Task: estimate the optB88-vdW on rev-vdW-DF2 geometries result for an ordered monolayer of the phosphonic acid C6H2F5O3P (R-PO(OH)2 → RPO3H* + ½ H2, R = pentafluorophenyl) on (111) face of bare gold (coverage 3.43 molecules nm⁻², 2 per surface cell) (remark: not checked against measurements; without the herringbone reconstruction).
Answer: average reaction energy per adsorbate (uncoated surface and gas as reference, negative = favourable) -1.02 eV

Q: What does r2SCAN+rVV10 on rev-vdW-DF2 geometries give for an ordered monolayer of the thiol C8H18S (R-SH → RS* + ½ H2, R = octyl) on (111) face of bare aluminum (coverage 4.15 molecules nm⁻², 2 per surface cell) (remark: not checked against measurements; a thicker slab binds a little more weakly)?
A: The average reaction energy per adsorbate (uncoated surface and gas as reference, negative = favourable) is -1.72 eV.

Task: estimate the optB88-vdW on rev-vdW-DF2 geometries result for an ordered monolayer of the sulfonic acid C18H38O3S (R-SO3H → RSO3* + ½ H2, R = octadecyl) on pristine (110) face of RuAl (coverage 3.19 molecules nm⁻², 2 per surface cell) (remark: not checked against measurements; r2SCAN+rVV10's magnetism here may be an artefact).
Answer: average reaction energy per adsorbate (uncoated surface and gas as reference, negative = favourable) -3.78 eV

Task: estimate the optB88-vdW on rev-vdW-DF2 geometries result for an ordered monolayer of the alkyne C14H26 (R-C≡CH → RCC* + ½ H2, R = dodecyl) on (111) face of bare silver (coverage 4.63 molecules nm⁻², 1 per surface cell) (remark: not checked against measurements).
Answer: average reaction energy per adsorbate (uncoated surface and gas as reference, negative = favourable) -1.43 eV

Q: What does rev-vdW-DF2 give for an ordered monolayer of the thiol C12H26S (R-SH → RS* + ½ H2, R = dodecyl) on bare Co(0001) (4.76 molecules per nm², 1 per cell) (remark: not checked against measurements)?
A: The average reaction energy per adsorbate (uncoated surface and gas as reference, negative = favourable) is -2.64 eV, the reaction energy per unit area relative to the uncoated surface and gas-phase molecules (negative = favorable) is -12.6 eV/nm² and the WF of the uncoated surface is 5.22 eV.

Q: What does rev-vdW-DF2 give for an ordered monolayer of the thiol C10H5F17S (R-SH → RS* + ½ H2, R = 1H,1H,2H,2H-perfluorodecyl) on (110) face of bare niobium (coverage 3.72 molecules nm⁻², 2 per surface cell) (remark: not checked against measurements)?
A: The average reaction energy per adsorbate (uncoated surface and gas as reference, negative = favourable) is -3.32 eV, the reaction energy per unit area relative to the uncoated surface and gas-phase molecules (negative = favorable) is -12.4 eV/nm² and the WF of the uncoated surface is 4.68 eV.

Q: What does rev-vdW-DF2 give for an ordered monolayer of the thiol C11H25NS (R-SH → RS* + ½ H2, R = 11-aminoundecyl) on (110) face of bare tungsten (coverage 4.04 molecules nm⁻², 2 per surface cell) (remark: not checked against measurements)?
A: The average reaction energy per adsorbate (uncoated surface and gas as reference, negative = favourable) is -3.36 eV, the reaction energy per unit area relative to the uncoated surface and gas-phase molecules (negative = favorable) is -13.6 eV/nm² and the WF of the uncoated surface is 5.07 eV.

Q: What does r2SCAN+rVV10 on rev-vdW-DF2 geometries give for an ordered monolayer of the sulfonic acid C18H38O3S (R-SO3H → RSO3* + H*, R = octadecyl, H* on a surface anion) on bare (010) facet of the β polymorph of Ga2O3 (coverage 1.46 molecules nm⁻², 1 per surface cell) (remark: not checked against measurements; the uncoated surface has a lower, rebuilt form)?
A: The average reaction energy per adsorbate (uncoated surface and gas as reference, negative = favourable) is -5.09 eV.

Task: estimate the r2SCAN+rVV10 on rev-vdW-DF2 geometries result for an ordered monolayer of C6H6O (R-OH → RO* + H*, R = phenyl, H* on a surface anion) on bare wurtzite ZnO(10-10) (3.98 molecules per nm², 2 per cell) (remark: not checked against measurements).
Answer: average reaction energy per adsorbate (uncoated surface and gas as reference, negative = favourable) -2.01 eV

Q: What does BEEF-vdW on rev-vdW-DF2 geometries give for an ordered monolayer of the alcohol C8H18O (R-OH → RO* + H*, R = octyl, H* on a surface anion) on bare tetragonal SrTiO3(001), SrO-ended (coverage 4.95 molecules nm⁻², 3 per surface cell) (remark: not checked against measurements)?
A: The average reaction energy per adsorbate (uncoated surface and gas as reference, negative = favourable) is -1.50 eV.

Task: estimate the r2SCAN+rVV10 on rev-vdW-DF2 geometries result for an ordered monolayer of the phosphonic acid C12H27O3P (R-PO(OH)2 → RPO3H* + H*, R = dodecyl, H* on a surface anion) on bare (001)-oriented monoclinic ZrO2 surface (coverage 3.73 molecules nm⁻², 1 per surface cell) (remark: not checked against measurements; the surface may rebuild to a lower form; includes a rearrangement of the surface).
Answer: average reaction energy per adsorbate (uncoated surface and gas as reference, negative = favourable) -4.51 eV

Task: estimate the r2SCAN+rVV10 on rev-vdW-DF2 geometries result for an ordered monolayer of the amine C10H6F17N (R-NH2 → RNH2*, R = 1H,1H,2H,2H-perfluorodecyl) on (111) face of bare nickel (coverage 3.21 molecules nm⁻², 1 per surface cell) (remark: not checked against measurements).
Answer: average reaction energy per adsorbate (uncoated surface and gas as reference, negative = favourable) -2.02 eV and WF of the uncoated surface 5.02 eV